Calculated properties

MS-PBEl run on (100) CaCoSi surface [P4/nmm, No. 129], 17.4 Å film (remark: doubtful: it includes the strain energy of another functional's geometry) finished: surface energy = 1.36 J/m^2
r2SCAN meta-GGA run on Na4In3RhSe8 [R-3m, No. 166] finished: average electron effective mass = 0.42 m_0
DFT (PBEsol) run on (100) YZnNiGe2 surface [I-4m2, No. 119], 6.0 Å film finished: workfunction = 4.26 eV
SevenNet-0 (machine-learned potential) run on KIBr2 [R-3m, No. 166] finished: elastic stiffness coefficient c44 = 0.47 GPa, νH = 0.429
r2SCAN meta-GGA run on Cs2NbBr2I4 [I4/mmm, No. 139], neutral vacancy on the Nb sublattice, 36-atom cell finished: density of states N(E) averaged over approximately EF ± 0.4 eV = 0.572 states/eV per atom
vdW-DF-C09 run on InGa5P6 [Pm, No. 6], neutral vacancy on the Ga sublattice (site 2 of 5), 24-atom cell (remark: doubtful) finished: total spin moment per cell = 0.462 μ_B, maximum local spin moment = 0.127 μ_B
r²SCAN+D3(BJ) run on ScIBr [P21/m, No. 11], Se dopant on a Br site, 1 in 8 finished: substitution energy = -0.46 eV
HSE06 hybrid DFT run on Al4As3Sb [I212121, No. 24], neutral H interstitial, 32-atom cell (remark: doubtful) finished: theoretical widest DOS gap near the Fermi level EF = 0.995 eV
DFT (PBEsol) run on BaCrS3 [P63/mmc], V substituting for Cr, 1 in 6 finished: a = 6.583 angstrom, cell length c = 5.501 angstrom, average of the 6 shortest interatomic distances from the doping site = 2.338 angstrom, relative change in volume per atom = 0.412 %
HSE06+D3(BJ) run on TaWSSe3 [P3m1, No. 156] finished: density of states N(E) averaged over approximately EF ± 0.4 eV = 0.287 states/eV per atom
HSE06 hybrid DFT run on BaCoO3 [R-3m], Ir substituting for Co (site 1 of 2), 1 in 6 finished: total spin moment per cell = 10 μ_B, maximum local spin moment = 3.149 μ_B
HSE03 run on Ru2GeSn [P4/mmm], neutral Sn vacancy, 32-atom cell finished: density of states N(E) averaged over approximately EF ± 0.4 eV = 0.251 states/eV per atom
HSE06 hybrid DFT run on V4AgTe8 [I-4m2, No. 119], S dopant on a Te site (4-fold site), 1 in 16 (remark: doubtful: the cell isn't fully relaxed) finished: substitution energy = -0.51 eV
r2SCAN meta-GGA run on TaMoN [P4/nmm, No. 129], Se dopant on a N site, 1 in 8 finished: a = 3.131 angstrom, cell length c = 7.955 angstrom, average of the 6 shortest interatomic distances from the doping site = 2.453 angstrom, relative change in volume per atom = 5.410 %
r²SCAN+rVV10 run on wolframite-type NiMoO4 [P2/c, No. 13], Sn dopant on a Ni site, 1 in 4 (remark: not the ground state) finished: total spin moment per cell = 4 μ_B, maximum local spin moment = 1.593 μ_B
GAM run on (11-20) BaIrSbO6 surface [P312, No. 149], 8.0 Å film finished: magnetic moment = 0.07 μB/atom